First-principles data

When C-type vanadium(III) metaphosphate is calculated with r²SCAN+U shifted to the HSE06 gap, the long-wavelength refractive index is 1.64, the ion-clamped dielectric constant is 2.69, the optical constant n at 589 nm is 1.66, the Δn(λ → ∞) is 0.020, the birefringence at 589 nm is 0.023 and the Abbe number is 51.
When AmBa2O6Pu in Fm-3m is calculated with r²SCAN shifted to the HSE06 gap, the long-wavelength refractive index is 2.13, the ion-clamped dielectric constant is 4.55, the optical constant n at 589 nm is 2.25, the direct absorption edge (α = 1 μm⁻¹) is 2.76 eV, the computed absorption threshold measured from the band-gap energy is 0.24 eV and the direct absorption edge (α = 10 μm⁻¹) is 2.81 eV.
We ran r²SCAN+U shifted to the HSE06 gap on Br4Cs2F2U in C2/m and found that its long-wavelength refractive index is 1.68, its ion-clamped dielectric constant is 2.84, its optical constant n at 589 nm is 1.71, its Δn(λ → ∞) is 0.093, its birefringence at 589 nm is 0.105 and its Abbe number is 38.
We ran r²SCAN+rVV10 shifted to the HSE06 gap on AlBa2SbTe5 in Pnma and found that its long-wavelength refractive index is 2.90, its ion-clamped dielectric constant is 8.43, its optical constant n at 589 nm is 3.62, its Δn(λ → ∞) is 0.110, its birefringence at 589 nm is 0.262 and its direct absorption edge (α = 1 μm⁻¹) is 2.08 eV.
When Ag5LaTe4 in Immm is calculated with r²SCAN+rVV10 shifted to the HSE06 gap, the long-wavelength refractive index is 3.33, the ion-clamped dielectric constant is 11.1, the optical constant n at 589 nm is 3.63, the Δn(λ → ∞) is 0.489, the birefringence at 589 nm is 0.622 and the direct absorption edge (α = 1 μm⁻¹) is 0.70 eV.
When CuO12Ru2Sr6 in C2/m is calculated with r²SCAN shifted to the HSE06 gap, the long-wavelength refractive index is 2.27, the ion-clamped dielectric constant is 5.13, the optical constant n at 589 nm is 2.42, the Δn(λ → ∞) is 0.148, the birefringence at 589 nm is 0.233 and the direct absorption edge (α = 1 μm⁻¹) is 2.59 eV.
When HfK2Li2S4 in C2/m is calculated with r²SCAN shifted to the HSE06 gap, the long-wavelength refractive index is 2.19, the ion-clamped dielectric constant is 4.81, the optical constant n at 589 nm is 2.33, the Δn(λ → ∞) is 0.130, the birefringence at 589 nm is 0.204 and the direct absorption edge (α = 1 μm⁻¹) is 2.52 eV.
We ran r²SCAN shifted to the HSE06 gap on weberite-type La3O7Ta and found that its long-wavelength refractive index is 2.03, its ion-clamped dielectric constant is 4.12, its optical constant n at 589 nm is 2.07, its Δn(λ → ∞) is 0.025, its birefringence at 589 nm is 0.028 and its Abbe number is 37.
We ran r²SCAN shifted to the HSE06 gap on CdNa4Se6Si2 in C2 and found that its long-wavelength refractive index is 2.28, its ion-clamped dielectric constant is 5.19, its optical constant n at 589 nm is 2.40, its Δn(λ → ∞) is 0.124, its birefringence at 589 nm is 0.146 and its Abbe number is 14.
We ran r²SCAN+rVV10 shifted to the HSE06 gap on C9H13Cl2CuN3 in P-1 and found that its long-wavelength refractive index is 1.76, its ion-clamped dielectric constant is 3.09, its optical constant n at 589 nm is 1.80, its Δn(λ → ∞) is 0.285, its birefringence at 589 nm is 0.326 and its Abbe number is 22.
When Bi2CaO6Sn in R3 is calculated with r²SCAN shifted to the HSE06 gap, the long-wavelength refractive index is 2.20, the ion-clamped dielectric constant is 4.86, the optical constant n at 589 nm is 2.29, the Δn(λ → ∞) is 0.041, the birefringence at 589 nm is 0.052 and the Abbe number is 20.
When trimanganese tetraoxide in C2/m is calculated with r²SCAN+U shifted to the HSE06 gap, the long-wavelength refractive index is 2.24, the ion-clamped dielectric constant is 5.02, the optical constant n at 589 nm is 2.42, the Δn(λ → ∞) is 0.081, the birefringence at 589 nm is 0.083 and the direct absorption edge (α = 1 μm⁻¹) is 2.56 eV. In the lab, Mn3O4 (I41/amd) shows a refractive index of 2.46. In the lab, Mn3O4 (hausmannite, I41/amd) shows a size of the birefringence of 0.31 (at 589 nm, uniaxial negative).
We ran r²SCAN+rVV10 shifted to the HSE06 gap on Pb2Rb3S6U in C2/m and found that its long-wavelength refractive index is 2.39, its ion-clamped dielectric constant is 5.70, its optical constant n at 589 nm is 2.57, its Δn(λ → ∞) is 0.225, its birefringence at 589 nm is 0.318 and its direct absorption edge (α = 1 μm⁻¹) is 2.68 eV.
When AgCl4CuK2 in Imma is calculated with r²SCAN+rVV10 shifted to the HSE06 gap, the long-wavelength refractive index is 1.71, the ion-clamped dielectric constant is 2.92, the optical constant n at 589 nm is 1.73, the Δn(λ → ∞) is 0.079, the birefringence at 589 nm is 0.082 and the Abbe number is 40.
When LiSe2TlZn in C2/m is calculated with r²SCAN shifted to the HSE06 gap, the long-wavelength refractive index is 2.62, the ion-clamped dielectric constant is 6.87, the optical constant n at 589 nm is 2.91, the Δn(λ → ∞) is 0.162, the birefringence at 589 nm is 0.259 and the direct absorption edge (α = 1 μm⁻¹) is 2.45 eV.
When ordered PbBr0.5Cl1.5 in P3m1 is calculated with r²SCAN shifted to the HSE06 gap + SOC, the long-wavelength refractive index is 2.12, the ion-clamped dielectric constant is 4.50, the optical constant n at 589 nm is 2.23, the Δn(λ → ∞) is 0.130, the birefringence at 589 nm is 0.151 and the Abbe number is 14.
We ran r²SCAN shifted to the HSE06 gap on Hf7O16Sr2 in R-3 and found that its long-wavelength refractive index is 2.00, its ion-clamped dielectric constant is 4.01, its optical constant n at 589 nm is 2.03, its Δn(λ → ∞) is 0.031, its birefringence at 589 nm is 0.034 and its Abbe number is 48.
We ran r²SCAN+rVV10 shifted to the HSE06 gap on Bi2F12Hg in P-1 and found that its long-wavelength refractive index is 1.67, its ion-clamped dielectric constant is 2.79, its optical constant n at 589 nm is 1.71, its Δn(λ → ∞) is 0.025, its birefringence at 589 nm is 0.027 and its Abbe number is 24.
When CaN6Zr4 in Cmcm is calculated with r²SCAN shifted to the HSE06 gap, the long-wavelength refractive index is 2.90, the ion-clamped dielectric constant is 8.43, the optical constant n at 589 nm is 3.26, the Δn(λ → ∞) is 0.233, the birefringence at 589 nm is 0.425 and the direct absorption edge (α = 1 μm⁻¹) is 1.70 eV.
When CrCuMg30O32 in P4/mmm is calculated with r²SCAN+U shifted to the HSE06 gap, the long-wavelength refractive index is 1.71, the ion-clamped dielectric constant is 2.94, the optical constant n at 589 nm is 1.74, the Δn(λ → ∞) is 0.074, the birefringence at 589 nm is 0.107 and the Abbe number is 31.
We ran r²SCAN+rVV10 shifted to the HSE06 gap on AgCl3Zn in C2/c and found that its long-wavelength refractive index is 1.84, its ion-clamped dielectric constant is 3.40, its optical constant n at 589 nm is 1.88, its Δn(λ → ∞) is 0.017, its birefringence at 589 nm is 0.019 and its Abbe number is 35.
We ran r²SCAN+rVV10 shifted to the HSE06 gap on C4H5AgN4O3 in P21 and found that its long-wavelength refractive index is 1.84, its ion-clamped dielectric constant is 3.37, its optical constant n at 589 nm is 1.89, its Δn(λ → ∞) is 0.352, its birefringence at 589 nm is 0.400 and its Abbe number is 18.
We ran r²SCAN shifted to the HSE06 gap + SOC on Ba2BiCa2SbSe in I4mm and found that its long-wavelength refractive index is 3.11, its ion-clamped dielectric constant is 9.64, its optical constant n at 589 nm is 3.50, its Δn(λ → ∞) is 0.232, its birefringence at 589 nm is 0.430 and its direct absorption edge (α = 1 μm⁻¹) is 0.69 eV.
When C12H10CuN6S2 in C2/c is calculated with r²SCAN+rVV10 shifted to the HSE06 gap, the long-wavelength refractive index is 1.96, the ion-clamped dielectric constant is 3.83, the optical constant n at 589 nm is 2.08, the Δn(λ → ∞) is 0.406, the birefringence at 589 nm is 0.535 and the direct absorption edge (α = 1 μm⁻¹) is 2.30 eV.